First-principles data

r2SCAN meta-GGA run on rutile SnO2, F replacing O, charge +1, atom: O with 3 Sn at 2.04 to 2.11 Å and 1 F at 2.60 Å, 2.6 Å from the defect finished: Bader charge of O (ground state) = -1.27 e, change in the Bader charge of O (from the perfect crystal) = 0.02 e
r2SCAN meta-GGA run on Σ7 (321)[-111] symmetric tilt grain boundary in fluorite NiSi2 (remark: not checked against measurements) finished: work of separation = 1.78 J/m²
RPBE//r²SCAN+rVV10 run on clean Si(001)-2×1 with rebonded SB steps, reaction H2O(g) → OH* + H* (dissociative adsorption) at two neighbouring rebonded atoms at a step's foot (bare Si and bare Si), 4.73 nm² cell (remark: r2SCAN+rVV10 missed its lab check on barriers; the steps were kept buckled, though a level form with spins is lower in some methods) finished: activation barrier (from the adsorbed state) = 0.16 eV, transition-state energy (relative to the separated reactants) = -0.31 eV
HSE06 ΔSCF on r²SCAN+rVV10 geometries run on bare a-InGaZnO4, surface Ga atom (bonded to 3 O, and to F of the adsorbate; 1.7 Å below the adsorbate-free surface's top heavy atom; one of 2 alike) beside reacted NF3 (split into NO (with O from the slab, on O), F (on In and Zn) and 2 × F (on Ga)), coverage 0.86 per nm² (remark: its lab check passed, but had no case like this; one small patch, and a learned potential made the glass; other products may be lower) finished: core-level Ga 2p3/2 binding-energy shift (relative to the substrate's own line) = -0.14 eV
HSE06 on r²SCAN geometries run on amorphous In-Ga-Zn oxide (In:Ga:Zn = 4:1:1), O atom (bonded to 4 In; 3.72 Å from the defect) at interstitial H (charge -1; as H on metal; nearest metals In at 1.8 Å, In at 2.5 Å, In at 2.9 Å, Zn at 3.3 Å and Zn at 3.5 Å) (remark: such values missed their lab check; a learned potential made the glass; usually not the lowest form at this charge; includes a lasting rearrangement of the glass) finished: quadrupole coupling C_Q of ¹⁷O = 2.86 MHz
HSE06 on r²SCAN geometries run on ZnO (P63mc) with In on 2.08% of the Zn sites (8.8×10²⁰ cm⁻³), periodic array of neutral dopants, at the undoped r2SCAN lattice, no spin-orbit coupling (remark: this method missed its lab check) finished: calculated change in the band gap on doping (between the host-like band edges) = -0.188 eV
r2SCAN meta-GGA run on AuAl2 [#225], H at a vacancy trap on the Al sublattice, H next to 1 Au and 1 Al finished: vibrational energy ħω of H in the fixed host (lowest of three modes) = 57 meV, vibrational energy ħω of H in the fixed host (middle of three modes) = 112 meV, vibrational energy ħω of H in the fixed host (highest of three modes) = 151 meV
RPBE run on A15 Mo3Al [Pm-3n] finished: lattice constant a = 4.9913 Å; vs expt.: a = 4.95 Å (A15)
r²SCAN + Kubo-Greenwood on PBEsol geometries run on structurally amorphous Al5Mo, melt-quenched, atoms at rest (remark: this method missed its lab check on glasses; a learned potential made the glass) finished: residual resistivity = 222 μΩ cm
r2SCAN meta-GGA run on C11b MoSi2(110) / 2 atomic planes of rock-salt TiN(001) / C11b MoSi2(110) junction, listed from the bottom up, matched at 6:12:6 surface cells, strained by up to 2.5%, each crystal's close-packed rows turned from the last one's by 3° then 3° (remark: this method missed its lab check; an idealized interface) finished: work of adhesion (between the TiN and the upper MoSi2) = 1.27 J/m²
RPBE on PBEsol geometries run on W [Im-3m], P on W's site at the 1/2⟨111⟩ screw dislocation, Burgers vector 1/2⟨111⟩, line along ⟨111⟩, one defect per 8.2 Å of line (remark: the same calculation in r2SCAN missed its lab check) finished: binding energy to the dislocation (positive if they attract) = 1.17 eV
HSE06 hybrid DFT run on oxygen vacancy (V_O) close to the interface between amorphous Hf0.5Zr0.5O2 and amorphous SiO2, 5.6 Å into the amorphous Hf0.5Zr0.5O2 from interface 1, at a site bonded to 3 Zr (remark: one site in one model; the glass itself may hold the carrier; not converged with the cell's size; this method missed its lab check) finished: transition level above valence band of amorphous SiO2 (-1/-2) = 5.45 eV, transition level below conduction band of amorphous SiO2 (-1/-2) = 2.02 eV